Calculated properties

We ran DFT-r2SCAN on Y$_{4}$P$_{2}$SeS (P2/m, No. 10) and found that its real dielectric function ε$_{1}$(633 nm) is 1.5 and its imaginary dielectric function ε$_{2}$(633 nm) is 1.2.

We ran r²SCAN+rVV10 on Sr2In3Bi3 (Pmmm) and found that its real dielectric function ε$_{1}$(633 nm) is -17 and its imaginary dielectric function ε$_{2}$(633 nm) is 21.

We ran DFT-r2SCAN on La$_{2}$RuCu (Amm2, No. 38) and found that its real dielectric function ε$_{1}$(633 nm) is -4.0 and its imaginary dielectric function ε$_{2}$(633 nm) is 27.

When La$_{2}$Ni$_{2}$In (P4/mbm, No. 127) is calculated with DFT-r2SCAN, the real dielectric function ε$_{1}$(633 nm) is -2.7 and the imaginary dielectric function ε$_{2}$(633 nm) is 19.

We ran DFT-r2SCAN on NbRuPtGa (I$\bar{4}$m2, No. 119) and found that its real dielectric function ε$_{1}$(633 nm) is 13 and its imaginary dielectric function ε$_{2}$(633 nm) is 26.

When MgHf$_{2}$Rh$_{2}$ (P4/mbm, No. 127) is calculated with DFT-r2SCAN, the real dielectric function ε$_{1}$(633 nm) is 3.7 and the imaginary dielectric function ε$_{2}$(633 nm) is 13.

When Y4IrPd3 (P4/mmm) is calculated with DFT-r2SCAN, the real dielectric function ε$_{1}$(633 nm) is -5.7 and the imaginary dielectric function ε$_{2}$(633 nm) is 9.3.

We ran DFT-r2SCAN on Mg$_{6}$PdPt$_{2}$ (P$\bar{3}$m1, No. 164) and found that its real dielectric function ε$_{1}$(633 nm) is -8.3 and its imaginary dielectric function ε$_{2}$(633 nm) is 8.8.

When ScRhSi$_{2}$ (Pnma, No. 62) is calculated with DFT-r2SCAN, the real dielectric function ε$_{1}$(633 nm) is 18 and the imaginary dielectric function ε$_{2}$(633 nm) is 20.

When RuRh$_{2}$IrGa$_{4}$ (R$\bar{3}$m, No. 166) is calculated with DFT-r2SCAN, the real dielectric function ε$_{1}$(633 nm) is 4.3 and the imaginary dielectric function ε$_{2}$(633 nm) is 18.

We ran DFT-r2SCAN on YAu$_{6}$In (C2/m, No. 12) and found that its real dielectric function ε$_{1}$(633 nm) is -15 and its imaginary dielectric function ε$_{2}$(633 nm) is 17.

When Hf4SnAsN2 (P-6m2) is calculated with DFT-r2SCAN, the real dielectric function ε$_{1}$(633 nm) is 0.37 and the imaginary dielectric function ε$_{2}$(633 nm) is 21.

We ran DFT-r2SCAN on La3PdAl3Ge2 (P-62m) and found that its real dielectric function ε$_{1}$(633 nm) is 5.4 and its imaginary dielectric function ε$_{2}$(633 nm) is 27.

When USbSe (P4/nmm, No. 129) is calculated with r²SCAN+rVV10, the real dielectric function ε$_{1}$(633 nm) is 2.6 and the imaginary dielectric function ε$_{2}$(633 nm) is 5.4.

We ran DFT-r2SCAN on TiNbVIr (F$\bar{4}$3m, No. 216) and found that its real dielectric function ε$_{1}$(633 nm) is -1.6 and its imaginary dielectric function ε$_{2}$(633 nm) is 30.

We ran DFT-r2SCAN on Zr$_{5}$Ir$_{2}$Bi$_{2}$ (Cmce, No. 64) and found that its real dielectric function ε$_{1}$(633 nm) is 6.0 and its imaginary dielectric function ε$_{2}$(633 nm) is 18.

We ran DFT-r2SCAN on VMnIrGa (I-4m2) and found that its real dielectric function ε$_{1}$(633 nm) is 5.9 and its imaginary dielectric function ε$_{2}$(633 nm) is 23.

When Sr3Pt2In3 (C2/m) is calculated with DFT-r2SCAN, the real dielectric function ε$_{1}$(633 nm) is -7.1 and the imaginary dielectric function ε$_{2}$(633 nm) is 10.

When titanium monotelluride (I4$_{1}$md, No. 109) is calculated with DFT-r2SCAN, the real dielectric function ε$_{1}$(633 nm) is 7.7 and the imaginary dielectric function ε$_{2}$(633 nm) is 12.

We ran DFT-r2SCAN on SrScIn (P6$_{3}$/mmc, No. 194) and found that its real dielectric function ε$_{1}$(633 nm) is -4.9 and its imaginary dielectric function ε$_{2}$(633 nm) is 15.

We ran DFT-r2SCAN on Ag$_{7}$Zn$_{2}$GaSn$_{2}$ (Cmmm, No. 65) and found that its real dielectric function ε$_{1}$(633 nm) is -20 and its imaginary dielectric function ε$_{2}$(633 nm) is 15.

When Y$_{2}$Cu$_{15}$Al$_{2}$ (R$\bar{3}$m, No. 166) is calculated with DFT-r2SCAN, the real dielectric function ε$_{1}$(633 nm) is -11 and the imaginary dielectric function ε$_{2}$(633 nm) is 11.

When V$_{4}$CoRu$_{5}$ (P4/mmm, No. 123) is calculated with DFT-r2SCAN, the real dielectric function ε$_{1}$(633 nm) is 12 and the imaginary dielectric function ε$_{2}$(633 nm) is 39.

We ran DFT-r2SCAN on CaPt$_{5}$Ge$_{2}$ (Immm, No. 71) and found that its real dielectric function ε$_{1}$(633 nm) is -0.27 and its imaginary dielectric function ε$_{2}$(633 nm) is 22.